Q: What does PW6B95-D3(BJ)//ωB97X-D3(BJ) give for the gas-phase reaction WCl5 + C6H5OH → W(OC6H5)Cl4 + HCl (second reactant: a molecular model of a phenolic hydroxyl; surface modeled: an oxidised carbon mask, or a resist) (remark: not checked against measurements; strong spin-orbit coupling is left out)?
A: The enthalpic barrier at 298 K from infinitely separated reactants along the doublet reaction path is 6.4 kJ mol⁻¹.

Q: What does RPBE//PBE0-D3(BJ) give for the gas-phase reaction Al(N(CH3)2)(C2H5)2 → AlH(N(CH3)2)(C2H5) + C2H4 (remark: the same calculation in ωB97M-V missed its lab check on main-group barriers)?
A: The transition-state enthalpy relative to reactants at 298 K, one step is 144.5 kJ mol⁻¹.

Task: estimate the PBE0-D3(BJ) result for the gas-phase reaction Si3H8 + H2O → SiH(SiH3)2(OH) + H2 (remark: not checked against measurements; the barrier from the reactants' complex may be much higher).
Answer: apparent enthalpy barrier of the single step at 298 K, relative to infinitely separated reactants 137.8 kJ mol⁻¹ and activation entropy ΔS‡ at 298 K and 1 bar, elementary step, referenced to the isolated reactants -142 J/(mol K)

Task: estimate the ωB97M-V//ωB97X-D3(BJ) result for the reaction of Ga(C2H5)3 with SiH4 to form Ga(C2H5)2(SiH3) and C2H6 in the gas phase (remark: not checked against measurements).
Answer: ΔH‡(298 K) relative to separated reactants on the singlet surface 136.7 kJ mol⁻¹

Task: estimate the PBE0-D3(BJ) result for the gas-phase reaction AsH2(NHtBu) → AsH2(NH2) + Me2C=CH2 (remark: not checked against measurements).
Answer: HTS − H_reactants at 298 K, single step 266.3 kJ mol⁻¹ and ΔS^‡ for one step at 298 K, 1 bar 4 J/(mol K)

Task: estimate the ωB97M-V//PBE0-D3(BJ) result for the gas-phase reaction SiH3(NiPr2) + H2O → SiH3(OH) + HNiPr2 (remark: not checked against measurements; the barrier from the reactants' complex may be much higher).
Answer: apparent enthalpy barrier of the single step at 298 K, relative to infinitely separated reactants 68.6 kJ mol⁻¹, Gibbs free energy of activation at 298 K and 1 bar (one step, relative to separated reactants) 119 kJ mol⁻¹, Gibbs free energy of activation at 500 K and 1 bar (one step, relative to separated reactants) 154 kJ mol⁻¹ and Gibbs free energy of activation at 700 K and 1 bar (one step, relative to separated reactants) 188 kJ mol⁻¹

Q: What does CCSD(T)//ωB97X-D3(BJ) give for the gas-phase reaction NH3 + cyclo[NHSiH2NHSiH2] → NH2SiH2NHSiH2NH2 (second reactant: a molecular model of a silazane ring of two Si; surface modeled: silicon nitride) (remark: not checked against measurements; a structure keeps a stray imaginary mode)?
A: The ΔH‡(298 K) relative to separated reactants on the singlet surface is 64.8 kJ mol⁻¹.

Task: estimate the CCSD(T)//PBE0-D3(BJ) result for the gas-phase reaction SiHCl3 + H2O → SiHCl2(OH) + HCl (remark: not checked against measurements; the barrier from the reactants' complex may be much higher).
Answer: apparent enthalpy barrier of the single step at 298 K, relative to infinitely separated reactants 79.4 kJ mol⁻¹